First-principles data

At the DD-r2SCAN level, Ti on Mg's site next to interstitial H in MgO (space group Fm-3m) (in its lowest form at each charge) (remark: not checked against measurements) shows a trace of the relaxation volume tensor for q = +1, E_F at the VBM of 5.4 Å³, a ΔV_rel (q = +1, E_F = E_C) of 15.8 Å³, a sensitivity of the defect formation energy to biaxial tensile strain in the (001) plane, charge state +1, electron chemical potential at the VBM of -85 meV/%, a dE_f/dε for uniaxial stress ∥ [110] (ε > 0 in tension, q = +1, E_F = E_VBM, min. over orientations) of -58 meV/% and a maximum strain derivative of the defect formation energy over orientations, uniaxial tension along [110], charge state +1, Fermi level at the VBM of -22 meV/%. According to RPBE ΔSCF on r2SCAN+rVV10 geometries, a surface O atom (bonded to Ir, and to W of the adsorbate; 0.8 Å above the adsorbate-free surface's top heavy atom) beside reacted WOCl4 (split into Cl3OW (on Ir and O) and Cl (on Ir)) on (2×2)-O_fcc/Ir(111) at θ_O = 0.25 (coverage 0.98 per nm²) (remark: its lab check passed, but had no case like this; other products may be lower) has an O 1s BE (vs. E_F, one-point calibration to experiment) of 530.35 eV. According to HSE06, oxygen-site nitrogen complexed with a zinc-on-gallium antisite defect in ZnGaInO4 (space group P2/m) (with its cations ordered, on the O site with 2 Ga + 2 Zn neighbours at a mean 1.99 Å, net spin 2 μB at charge +2 and 1 μB at charge +1, in a metastable form at charge +1) (remark: one charge is never the lowest (negative U); such barriers missed their lab check, and real ones can be far lower) has a classical electron capture barrier at charge +2 from the configuration coordinate diagram of 0.02 eV, an electron capture barrier from Marcus theory (initial charge state +2) of 0.01 eV, a classical hole capture barrier at charge +1 from the configuration coordinate diagram of 0.08 eV and an E_b (Marcus), hole capture, q = +1 of 0.04 eV. According to HISS + transition-state theory with a kT/h prefactor, an As dangling bond (back-bonds to one As, one Ga and one In) near Al2O3 on In0.5Ga0.5As(001) with an As-terminated surface (1.4 Å into the In0.5Ga0.5As from interface 2, the lower As-terminated (001) face of In0.5Ga0.5As against Al2O3, total charge 0, reaction: among the atoms of As-H + HCl, a step that breaks As-H, As-H and Ga-As and forms As-As and H-H) (remark: one path at one site in one model; a more direct path may be much lower; not checked against measurements) has a decadic logarithm of the forward rate constant in 1/s, corrected for zero-point energy, at 125 °C of -13.9, a decadic logarithm of the forward rate constant in 1/s, corrected for zero-point energy, at 400 °C of -2.7, a decadic logarithm of the ZPVE-corrected rate constant of the reverse reaction in s⁻¹ at 125 °C of 1.6 and a decadic logarithm of the ZPVE-corrected rate constant of the reverse reaction in s⁻¹ at 400 °C of 6.4. At the DD-PBE0 on HSE06 geometries level, gallium-site boron complexed with nitrogen-site phosphorus in wurtzite GaN (space group P63mc) (charge +1, spin 1/2, about Cs symmetry, nucleus: Ga with 4 N at 1.95 to 2.09 Å, 3.1 Å from the atom with the most spin) (remark: this charge is never the stable one; the isotropic part lacks core polarization) shows an isotropic hyperfine parameter a(⁶⁹Ga) of -25.6 MHz and an anisotropic part (A∥ − a_iso)/2 of the ⁶⁹Ga hyperfine interaction of 1.91 MHz. At the DD-PBE0 on HSE06 geometries level, hafnium-site silicon complexed with hafnium-site zirconium in monoclinic HfO2 (space group P21/c) (charge +1, spin 1/2, about C1 symmetry, nucleus: O with 3 Hf at 2.07 to 2.18 Å and 1 O at 2.18 Å, with the most spin) shows a ¹⁷O isotropic hyperfine coupling constant of -69.9 MHz, an axial component of the ¹⁷O hyperfine tensor, (A∥ − A_iso)/2 of -80.6 MHz, a ¹⁷O quadrupolar coupling constant C_Q of -7.25 MHz and a Voronoi spin population of the atom of 0.494 electrons. According to rev-vdW-DF2, interstitial N beneath the mixed Si/Ti-terminated (131) surface of C54 TiSi2 (axes a < b < c, the most weakly bound atom of an adsorbed layer of 5.4 N atoms/nm² (4 per cell), with the others left on the surface, most stable site 2.15 to 4.3 Å deep) has a h_N above the clean-surface top atomic plane of -3.17 Å, a distance between N and the closest Si atom of 1.74 Å, a distance between N and the closest Ti atom of 1.91 Å, a d(N–N) to the nearest other atom of the adlayer of 4.82 Å and a q_Bader(N) of -2.07 e. At the r2SCAN+rVV10//rev-vdW-DF2 level, MoCl5 on tetragonal MoSi2(112), Si-terminated, precovered with CH3 (6.5 nm⁻²) (1.24 nm² cell) (remark: the same calculation in rev-vdW-DF2 missed its lab check on clean surfaces; the surface itself rearranges; includes a transfer of charge that depends on the cell, and is probably overstated; it may split as it lands; an adsorbed state may be short-lived; the layer has a lower arrangement that the search missed; may include a further rebuilding of the surface; it binds differently on the clean surface) shows a weakening of adsorption relative to the clean surface (positive if weaker) of 2.06 eV. At the PBEsol on r2SCAN geometries level, one impact of a neutral 25 eV Ar atom on slab of Si0.5Ge0.5(100)-(2×1) with one Cl at each end of every surface dimer (incident along the normal, aimed at a point 0.1 Å from the highest Si atom, on a line that passes 0.64 Å from Cl 1.9 Å above the top and 0.10 Å from Si at the top, slab at 0 K) (remark: not checked against measurements; a longer run might end differently; one trajectory, not a mean) shows a reaction energy for initial slab + free projectile → relaxed slab + outgoing species at rest of 4.28 eV. According to DD-PBE0 on HSE06 geometries, gallium-site calcium complexed with gallium-site silicon in monoclinic Ga2O3 (charge +1, spin 1/2, on the Ga site with 4 O at a mean 1.84 Å and the Ga site with 6 O at a mean 2.00 Å, about C1 symmetry, nucleus: Ga with 4 O at 1.81 to 1.91 Å, 1.91 Å from the atom with the most spin) has a ⁶⁹Ga nuclear quadrupole coupling eQV_zz/h of 38.4 MHz and a Voronoi spin population of the atom of -0.005 electrons. According to r2SCAN+rVV10, F-substituted rutile GeO2(110) (initially bare, 1.9 O/nm² replaced, 2 F per O) (1.07 nm² cell) (remark: sensitive to the slab's thickness) has an average Bader charge on added F atoms coordinated to 2 Ge of -0.72 e and a d(F-Ge), mean for added F bonded to 2 Ge of 1.935 Å. At the HISS level, V_O near the a-HfO2/a-Al2O3 interface (0.1 Å into the amorphous Al2O3 from interface 1, at a site bonded to 1 Al + 2 Hf) (remark: one site in one model; the glass itself may hold the carrier; the same calculation in HSE06 missed its lab check) shows an E_t − E_v (-1/-2), a-HfO2 of 6.28 eV. According to r2SCAN+rVV10, the layered hexagonal polymorph of Al0.67Sc0.33N (kept unbuckled) containing 8.33% titanium in its cation sublattice and 8.33% carbon in its anion sublattice (stress-free, one quasi-random Al28Sc16Ti4C4N44 cell) (remark: not checked against measurements) has a lattice parameter a of 3.452 Å and a c-axis lattice constant of 4.315 Å. At the r2SCAN+rVV10 level, a C atom (in C5H5MgO3; bonded to H, O and 2 C; one of 2 alike) of the adsorbed product of the step O-Mg(C5H5)* + O3 → O-Mg(C5H5O3)* (earlier: MgCp2 binds at O-H and loses Cp as CpH) on OH-terminated α-cristobalite SiO2(101) bearing 4.9 single Si–OH groups per square nanometer (coverage 0.61 per nm²) (remark: the product may have lower forms) shows a r(C-H) of 1.09 Å, a r(C-O) of 1.45 Å, a minimum bond distance r_min(C–C) of 1.49 Å, a maximum C–C bond length of 1.57 Å and a height above the topmost non-hydrogen atom of the adsorbate-free surface of 1.8 Å. At the HSE06-D3(BJ)//r2SCAN+rVV10 level, the etch step *ZnF + *O + HF(g) + HF(g) → *ZnF-F + *O-H + HF(g), where F is shared with Zn and Zn (HF splitting its H-F bond over ZnF and O, with a second HF as the proton's relay) on fluorinated wurtzite ZnO(10-10) slab with 11.9 F per nm² of surface (at a site with one Zn that starts bonded to O at 1.88, O at 1.93, O at 1.99 and F at 2.05 Å, 1.34 nm² cell) (remark: not checked against measurements; the surface is metastable, as it has a lower form) shows a coadsorption energy E_coads of both reactant molecules (negative = bound) of -1.04 eV, an E_rxn (non-interacting products minus non-interacting reactants) of -0.84 eV, an energy of the adsorbed products relative to the separated reactants of -1.41 eV and a desorption energy of the gas-phase product of 0.57 eV. According to rev-vdW-DF2, the reaction RuCp2* → Ru(Cp)* + (Cp)* on Al/Ru-terminated RuAl(110) (remark: this method missed its lab check; the path may rise further; only an estimate, as no saddle converged) has an activation barrier relative to the adsorbed reactant of 1.82 eV and a transition-state energy relative to the gas-phase reactant of 0.96 eV. At the LAK on r2SCAN geometries level, a Ga atom (bonded to 4 O; 3.93 Å from the defect) at an O vacancy (charge +2; the missing O was bonded to 1 Ga and 2 Zn; nearest metals Zn at 2.0 Å, Ga at 2.0 Å, Zn at 2.2 Å, Ga at 3.2 Å and Zn at 3.2 Å) in amorphous gallium-zinc oxide (1:2 Ga:Zn) (remark: such values missed their lab check; a learned potential made the glass; includes a lasting rearrangement of the glass; the sign means little, as η is near 1) shows a ⁷¹Ga QCC (C_Q) of 9.5 MHz. According to DLPNO-CCSD(T)/CBS//B3LYP-D4 plus ωB97M-V/SMD solvation, the Si-H cleavage reaction between the F⁻ anion and silicon in aqueous media (cluster model: Si(SiH3)3-H) (1 further explicit water, etchant at 1 mol/L, associative path) (remark: this method missed its lab check; with so few waters the separated reactants lie too high, so the etchant seems too reactive) has a ΔG_RC relative to isolated reactants (T = 25 °C) of 23.1 kJ/mol, a first transition-state free energy referenced to the reactants at infinite separation (silicon–fluorine bond formation, 25 °C) of 32.2 kJ/mol, a ΔG(separated reactants → intermediate adduct) at 25 °C of 20.2 kJ/mol, a free energy of the second transition state (Si–H bond breaking and hydrogen transfer) with respect to the isolated reactants at 25 °C of 78.8 kJ/mol and a product-complex free energy at 25 °C, referenced to the free reactants of -32.1 kJ/mol. According to optB88-vdW on rev-vdW-DF2 geometries, an ordered monolayer of the alkyne C10H18 (Si-H* + R-C≡CH → Si-CH=CHR*, R = octyl) on H-capped Si(110) (every first-layer Si bearing a single H) (3.19 molecules per nm², 2 per cell) (remark: not checked against measurements) has a monolayer formation energy per molecule from the uncoated substrate and the vapor (negative values favorable) of -2.87 eV. According to ωB97X-D3(BJ), the reactant complex of the gas-phase protolysis Ta(CH3O)4(NH2) + NH3 → Ta(CH3O)3(NH2)2 + CH3OH (singlet) has a r_H–O (bond formed during the reaction) of 2.25 Å and a Mayer bond order of the H–O bond formed in the reaction of 0.00. At the r2SCAN+rVV10 level, a 6-atom Nb cluster on bare TaC(100) (lowest form found, unreacted with the surface) (remark: this method missed its lab check; the program warned about an electronic state) shows an E_b/n relative to isolated adatoms (positive = attractive) of 1.59 eV, a dissociation energy for loss of one atom as an isolated adatom of 2.36 eV, a formation energy per atom with respect to bulk metal of 0.84 eV, a mean adsorption energy per atom relative to free atoms (positive = exothermic) of 5.92 eV, a binding energy relative to separate adsorbed clusters of 4 and 2 atoms (positive if bound) of 1.66 eV and a binding energy relative to separate adsorbed clusters of 3 and 3 atoms (positive if bound) of 3.36 eV. At the PBEsol level, polar orthorhombic (Pca21) ZrO2 with Al on 3.12% of the cation sites and V on 3.12% of the cation sites (stress-free, one quasi-random Zr30AlVO64 cell, uniform polarization reversal with oxygen crossing the cation planes, through Pbcm) (remark: not checked against measurements) shows a ferroelectric switching energy barrier of 127.4 meV per formula unit, an E_reversed − E_initial (dopants fixed in place) of -2.3 meV per formula unit and a spontaneous polarization P_s (half the switched charge along c) of 73.9 μC cm⁻². According to r2SCAN + harmonic transition-state theory on rescaled RPBE geometries and vibrations, S migration by the interstitial mechanism in Co (space group P63/mmc) (ferromagnetic, in the fastest direction, within the (001) plane, under 1 bar each of H2S and H2, as if the solution stayed dilute and no compound formed) (remark: not checked against measurements; this functional tends to overestimate metals' moments) has a common logarithm of the permeability coefficient in atoms per metre per second at 100 °C of -25.2, a common logarithm of the permeability coefficient in atoms per metre per second at 400 °C of -4.8 and a common logarithm of the permeability coefficient in atoms per metre per second at 800 °C of 4.8. At the TASK on r2SCAN geometries level, MgZnO2 (Pmc21) with H on 1.56% of the O sites (6.6×10²⁰ cm⁻³) (ordered alloy, periodic array of neutral dopants, site beside 2 Mg and 2 Zn, at the undoped r2SCAN lattice, site symmetry m, no spin-orbit coupling) (remark: not checked against measurements; another form is close in energy, and other methods may prefer it) shows a ΔE on doping of the lowest split VBM level of -0.056 eV, a spectral weight of the lowest VBM-derived level of 29 %, a doping-induced shift of the second-lowest sublevel of the split valence band edge of 0.015 eV and a VBM spectral weight (second split component from the bottom) of 61 %.